Calculated properties

hcp Co, (0001) surface plane, film thickness 17.8 Å by DFT-PBE => surface energy 2.1 J/m² [measured: Co (β (HCP), P63/mmc): mean surface energy = 2.1 J/m²]
Hf2TiC3 (P-3m1), (10-10) surface plane, film thickness 8.3 Å by DFT (r2SCAN) (remark: doubtful: it includes the strain energy of another functional's geometry) => surface energy 4.2 J/m²
TaSi2 (I4/mmm), (101) surface plane, film thickness 9.1 Å by DFT (r2SCAN) (remark: doubtful: it includes the strain energy of another functional's geometry) => surface energy 2.1 J/m²
CoPd2Ni2 (I4mm), (110) surface, 3.7 Å film by PET-OMat-S (machine-learned potential) => surface energy 1.8 J/m²
MnP-type WP (Pnma), (100) surface, 8.5 Å film by DFT (LDA) => surface energy 2.6 J/m²
Hg2SSe (P3m1), (11-20) surface plane, film thickness 6.4 Å by DFT (LDA) (remark: doubtful: it includes the strain energy of another functional's geometry) => surface energy 0.3 J/m²
Heusler VMn2Al, (110) surface plane, film thickness 8.2 Å by SevenNet-0 (machine-learned potential) => surface energy 2.2 J/m²
Nb2CN (P3m1), (11-20) surface plane, film thickness 4.9 Å by PW91 (remark: doubtful: it includes the strain energy of another functional's geometry) => surface energy 1.4 J/m²
CuSn4 (Ccce), (110) surface, 5.6 Å film by DFT-PBE (remark: doubtful: it includes the strain energy of another functional's geometry) => surface energy 0.3 J/m²
h-TiAl2, (100) surface plane, film thickness 5.9 Å by DFT (r2SCAN) (remark: doubtful: it includes the strain energy of another functional's geometry) => surface energy 1.9 J/m²
HfZrO4 (Pmmn), (100) surface plane, film thickness 7.1 Å by DFT (LDA) => surface energy 1.4 J/m²
TiSi (Cmmm), (100) surface plane, film thickness 5.4 Å by DFT (LDA) => surface energy 1.9 J/m²
AlSb (F-43m), (110) surface, 13.1 Å film by DFT-PBE => surface energy 0.5 J/m²
Ni2GeSi (P21/m), (010) surface plane, film thickness 3.4 Å by DFT-PBEsol (remark: doubtful: it includes the strain energy of another functional's geometry) => surface energy 1.6 J/m²
VWGe2Si2 (Cmmm), (010) surface plane, film thickness 4.0 Å by WC (remark: doubtful: it includes the strain energy of another functional's geometry) => surface energy 2.0 J/m²
Zr2Si3Ge (C2), (100) surface plane, film thickness 6.7 Å by DFT (LDA) (remark: doubtful: it includes the strain energy of another functional's geometry) => surface energy 1.9 J/m²
SrCaSi (Pnma), (001) surface, 18.0 Å film by DFT-PBEsol => surface energy 0.7 J/m²
Ru (Fm-3m), (111) surface, 6.5 Å film by MACE-MPA-0 (machine-learned potential) => surface energy 2.4 J/m²
Pb2SSe (R-3m), (11-20) surface plane, film thickness 6.4 Å by DFT (r2SCAN) (remark: doubtful: it includes the strain energy of another functional's geometry) => surface energy 0.6 J/m²
beta-Hg, (100) surface plane, film thickness 13.3 Å by DFT (LDA) (remark: doubtful: it includes the strain energy of another functional's geometry) => surface energy 0.5 J/m²
PbSi2Ge3 (P3m1), (11-20) surface plane, film thickness 6.2 Å by PET-OMat-S (machine-learned potential) => surface energy 0.6 J/m²
TiNiSi2 (Pmn21), (100) surface plane, film thickness 5.7 Å by PET-OMat-S (machine-learned potential) => surface energy 1.4 J/m²
HfO2 (Pca21), (010) surface, 5.1 Å film by rSCAN (remark: doubtful: it includes the strain energy of another functional's geometry) => surface energy 1.9 J/m²
LiAsSe2 (C2/m), (110) surface, 16.3 Å film by optB86b-vdW (remark: doubtful: it includes the strain energy of another functional's geometry) => surface energy 0.3 J/m²
AlBP2 (C2/m), (100) surface plane, film thickness 17.7 Å by DFT-PBEsol => surface energy 0.8 J/m²
InGaS2 (Pmn21), (100) surface plane, film thickness 7.6 Å by LAK (remark: doubtful: it includes the strain energy of another functional's geometry) => surface energy 0.3 J/m²
NbTiO4 (I-4m2), (100) surface plane, film thickness 3.9 Å by DFT-PBE => surface energy 0.5 J/m²
SnC (P3m1), (11-20) surface plane, film thickness 7.2 Å by DFT-PBE => surface energy 0.7 J/m²
L11 NiCu, (10-10) surface plane, film thickness 5.0 Å by PET-OMat-S (machine-learned potential) => surface energy 2.1 J/m²
chalcopyrite AgGaS2 (I-42d), (110) surface, 5.9 Å film by DFT (LDA) => surface energy 0.6 J/m²
TaW3Mo (Fmm2), (010) surface plane, film thickness 9.0 Å by PET-OMat-S (machine-learned potential) => surface energy 3.0 J/m²
TaGe2 (P6222), (0001) surface, 6.8 Å film by optB88-vdW (remark: doubtful: it includes the strain energy of another functional's geometry) => surface energy 1.8 J/m²